When initially bare amorphous InGaZnO4, after adsorbing 3.4 H per nm² (1.16 nm² cell) is calculated with HSE06//r²SCAN+rVV10 (remark: a rebuilt layer, which a real surface needn't reach; one patch of a glass that a learned potential made), the valence-band maximum (VBM) of the upper half-slab on the absolute vacuum scale is -5.93 eV and the vacuum-referenced CBM projected on the upper half of the slab is -4.16 eV. When Ru (hcp) bicrystal with a (22-43) symmetric tilt boundary, rotation axis [1-100] is calculated with GGA-PBEsol (remark: not checked against measurements; the work of separation may be too high; may not be converged), the interfacial work of separation is 5.28 J m-2. When a N-on-Al antisite defect in w-AlN (N↑ − N↓ equivalent to 1 μB at q = +3 and 0 μB at q = +2, higher-lying local minimum at q = +2) is calculated with HSE, the (3+/2+) CTL above the VBM is 0.55 eV and the (3+/2+) CTL below the CBM is 5.05 eV. When V_O defect in amorphous Ga-Zn oxide, Ga/Zn = 5/1 is calculated with HISS (remark: a learned potential made the glass; not checked against measurements), the inter-sample standard deviation of the long-range activation barrier for migration from the deepest site, charge state +2 is 0.29 eV. When the (01-12) face of Al2O3 (R-3c, rhombohedral) (α-Al2O3 structure type, 17.4 Å slab optimized in a (1×1) cell, interlayer distance 1.35 Å at the cut, top and bottom terminated by O, for O lying 0.91 Å under the highest surface atom) is calculated with r²SCAN, the z − z_bulk (z along the outward surface normal) is 0.11 angstrom, the in-plane shift Δr_∥ from the bulk lattice site is 0.01 angstrom, the net Bader charge is -1.68 e and the nearest O–Al separation is 1.874 angstrom. When Cu(C2H4)* → Cu* + C2H4* on the Cu(111) surface is calculated with harmonic transition-state theory on r²SCAN+rVV10//rev-vdW-DF2 (remark: the same calculation in rev-vdW-DF2 missed its lab check on barriers), the log10 of the forward rate coefficient in s⁻¹ at 200 °C is 3.7, the log10 of the forward rate coefficient in s⁻¹ at 300 °C is 5.4, the log10 of the forward rate coefficient in s⁻¹ at 400 °C is 6.6 and the log10(k_rev/s⁻¹) at 300 °C, per site at unit coverages is 10.9. We ran transition-state theory on rev-vdW-DF2//r²SCAN+rVV10 on Mo(CO)6 adsorbed on a full inhibitor layer of bis(dimethylamino)dimethylsilane (bound by SiMe2(NMe2)2 + H* → SiC4H12N* + C2H7N; 2.1 per nm²), less one molecule per cell, on amorphous SiO2 surface bearing 4.1 OH groups per nm² (surface cell area 1.45 nm²) (remark: not checked against measurements; one patch of a glass that a learned potential made; the reference layer relaxed to a lower form; the slab has a lower form; with estimated vibrations) and found that its Arrhenius parameter E_a of molecular desorption at 250 °C is 0.38 eV, its log10 of the rate constant for non-dissociative desorption in s⁻¹ at 150 °C is 11.8 and its log10 of the rate constant for non-dissociative desorption in s⁻¹ at 250 °C is 12.7. We ran r²SCAN-D4//ωB97X-D3(BJ) on the TiF2 + Cl⁺ + 2e⁻ channel in the electron ionization of gas-phase TiF2Cl (remark: not checked against measurements) and found that its thermodynamic threshold energy at 0 K is 17.95 eV. We ran r²SCAN-D4/SMD//B3LYP-D4 with 12 explicit outer waters on the displacement of 2 H2O from [Mg(H2O)6]²⁺(aq) by C2H6O7P2²⁻(aq) to form [Mg(C2H6O7P2)(H2O)4](aq) (ligand, in any protonation state: 1-hydroxyethane-1,1-diphosphonate) (remark: the same calculation in ωB97M-V/SMD missed its lab check; the method's mean absolute error on like measurements is 1.9 log units) and found that its common logarithm of the equilibrium binding constant at 25 °C is 6.7. We ran r²SCAN on the complex formed by O at an interstitial site and C at an interstitial site in diamond cubic Si (Fd-3m, cubic) (charge +1, Cs symmetry, local vibrational mode: the 4th highest of 4) and found that its harmonic wavenumber ν̃ is 566 1/cm, its harmonic wavenumber after ¹⁶O → ¹⁸O isotopic substitution of the defect's oxygen is 561 1/cm and its harmonic frequency with one ²⁸Si atom 1.77 Å from the defect's O replaced by ³⁰Si is 558 1/cm. We ran LAK on r²SCAN geometries on an In atom (bonded to 6 O; 3.15 Å from the defect) at an O vacancy holding two H (charge 0; as two H on metals; the missing O was bonded to 2 In, 1 Ga and 1 Zn; nearest metals Ga at 2.2 Å, Zn at 2.2 Å, In at 2.2 Å, In at 2.3 Å and In at 3.6 Å) in non-crystalline In–Ga–Zn oxide with [In]:[Ga]:[Zn] = 10:1:1 (remark: such values missed their lab check, which had only other elements; a learned potential made the glass) and found that its indium-115 quadrupolar coupling C_Q is -135 MHz. We ran HSE06 on r²SCAN geometries (VASP) on C substituting for Ga at an extrinsic stacking fault (ESF) on (111) in GaAs (F-43m, cubic) (charge state +1) (remark: not checked against measurements; uncertain by about 0.005 eV from the potential step across the fault) and found that its dopant segregation energy at the site closest to the fault plane, taken from the side of the polar fault with the lower dopant energy, negative values meaning segregation is favored is -0.017 eV and its dopant segregation energy at the most favorable site near the fault, taken from the side of the polar fault with the lower dopant energy, negative values meaning segregation is favored is -0.033 eV. We ran ωB97X-D3(BJ) on gaseous In(CH2)(CH3)2 and found that its total dipole moment is 0.05 D. We ran HSE06-D3(BJ)//r²SCAN+rVV10 on the ligand transfer F* + Si(CH3)4 → CH3* + SiF(CH3)3, which hands CH3 to the added Hf atom (originally bonded to 6 F) on HfF4(100) plus one HfF4 unit (1.52 nm² supercell) (remark: not checked against measurements) and found that its adsorption energy of the reactant in the initial state, negative when bound is -0.49 eV, its energy of the separated products relative to the separated reactants is 0.71 eV, its ΔE_rxn (separated reactants → adsorbed products, before desorption) is -0.27 eV and its energy change on desorption of the gaseous product is 0.98 eV. When heavily doped InAs (F-43m) with 3.7% substitution of As by Ge ([Ge] = 6.6×10²⁰ cm⁻³) (regular array of uncharged dopant atoms, r2SCAN+rVV10-optimized cell of the undoped host, spin-orbit effects omitted) is calculated with TASK on r²SCAN geometries (remark: not checked against measurements), the ΔE_V on doping (host-core aligned) is 0.159 eV, the valence-band-edge spectral weight after doping is 88 %, the VBM weight on Ge is 9.8 %, the doping-induced conduction band edge shift (aligned at the host cores) is 0.085 eV, the unfolded spectral weight of the conduction band minimum is 98 % and the Ge character of the CBM is 1.6 %. When an ordered monolayer of the phosphonic acid C18H39O3P (R-PO(OH)2 → RPO3H* + ½ H2, R = octadecyl) on clean Ta(110) (4.35 molecules per square nanometre, with 1 in the computational cell) is calculated with rev-vdW-DF2 (remark: this kind of calculation missed its lab check; such changes were mostly too negative), the ΔΦ is -2.46 eV. When the aqueous conversion of [WOCl(OH)2(H2O)2] (distorted octahedral, doublet) to [WOCl(OH)2(H2O)] (square pyramidal, doublet) (balanced by liquid water) is calculated with PBE0-D3(BJ)/SMD//B3LYP-D4 with no outer waters (remark: not checked against measurements), the change in standard Gibbs free energy at 25 °C is 2.3 kJ/mol. When a pair of neutral Lu and Pt atoms in vacuum (lowest of the calculated electronic states) is calculated with scalar-relativistic r²SCAN, the splitting between the two lowest-energy electron configurations found (R = 0.45 Å) is 0.57 eV, the splitting between the two lowest-energy electron configurations found (R = 0.5 Å) is 0.12 eV, the splitting between the two lowest-energy electron configurations found (R = 0.6 Å) is 0.77 eV, the splitting between the two lowest-energy electron configurations found (R = 0.8 Å) is 0.57 eV, the splitting between the two lowest-energy electron configurations found (R = 0.9 Å) is 0.20 eV and the splitting between the two lowest-energy electron configurations found (R = 1 Å) is 0.05 eV. We ran ωB97X-D3(BJ) on gaseous HCS⁻ (singlet, anion of: thioformyl radical) and found that its harmonic frequency ω_1 (of 3 modes, lowest first) is 967 1/cm, its harmonic frequency ω_2 (of 3 modes, lowest first) is 1136 1/cm and its harmonic frequency ω_3 (of 3 modes, lowest first) is 2787 1/cm. We ran a collision-limit estimate on ωB97M-V//PBE0-D3(BJ) on the gas-phase reaction GaMe2(NiPr2) → GaMe2 + NiPr2 (remark: not checked against measurements) and found that its log10 k_∞ (s⁻¹), upper bound, 200 °C is -15.9, its log10 k_∞ (s⁻¹), upper bound, 300 °C is -9.7 and its log10 k_∞ (s⁻¹), upper bound, 400 °C is -5.3. We ran r²SCAN+rVV10 on the reaction Si-O + HCl → Si-Cl + H-O of one molecule with one Si-O bond in PSG with a 1:8 P:Si atomic ratio (modeled as Si32P4O74) (at the bond with the most stable TS found) (remark: barely checked against measurements; the glass is a bond-switching model; probably about 0.2 eV too low, to judge by coupled cluster on molecules) and found that its energy barrier relative to the most stable pre-reaction complex at the bond is 0.95 eV. When off-center C on the Al site in Ru2Al3 (I4/mmm, tetragonal) (Al site with multiplicity 2 and Wyckoff letter a) is calculated with GGA-PBEsol (remark: not checked against measurements), the defect formation energy relative to the lowest-energy C site at the Ru-rich limit where a native defect becomes spontaneous is 1.86 eV, the defect formation energy relative to the lowest-energy C site at the Al-rich limit where a native defect becomes spontaneous is 2.65 eV and the formation energy relative to the most stable C site, at the midpoint of the chemical potential range is 1.93 eV. When a Ga DB backed by three As atoms near the GaAs(110)/HfO2 interface (1.0 Å into the GaAs from interface 2, the lower (110) face of GaAs against HfO2, total charge +1, reaction: Ga-H + H on an anion → bare Ga + H2) is calculated with HSE06 + transition-state theory with a kT/h prefactor (remark: one path at one site in one model; not checked against measurements), the log10 k_−1 (k_−1 in s⁻¹, reverse step, ZPE-corrected) at 125 °C is 6.5 and the log10 k_−1 (k_−1 in s⁻¹, reverse step, ZPE-corrected) at 400 °C is 9.3. When a pair of neutral K and Sb atoms in vacuum (head-on approach along the lowest potential curve found, at the stated c.m. energy) is calculated with scalar-relativistic LDA (remark: not checked against measurements), the internuclear separation at closest approach for E = 1000 eV is 0.600 angstrom and the internuclear separation at closest approach for E = 3000 eV is 0.4064 angstrom.